Calculated properties

Calculations on C15 CaAl2(210) surface with r2SCAN yield a surface formation energy of 1.1 J/m².

Calculations on rhombohedral Au2Sb3(10-11) surface in #166 with r2SCAN+rVV10 yield a surface formation energy of 0.6 J/m².

Calculations on orthorhombic K2BiF5(100) surface in #62 with r2SCAN+rVV10 yield a surface formation energy of 0.4 J/m².

Calculations on Y2O2Te in I4/mmm with HSE06 yield a calculated energy band gap of 1.6 eV.

Calculations on cubic ZnS with AFQMC on cohesion (against r2SCAN+rVV10) yield a change in cohesive energy on going from DFT to auxiliary-field QMC of -0.14 eV atom⁻¹.

Calculations on monoclinic Sc2TiN3(131) surface in #12 with r2SCAN yield a surface formation energy of 1.4 J/m².

With r2SCAN, we obtain for orthorhombic TiTa2C3(103) surface in #71 a vacuum work function of 3.5 eV.

Calculations on KBiO2 in C2/c with r2SCAN yield a formation enthalpy of -1.5 eV atom⁻¹.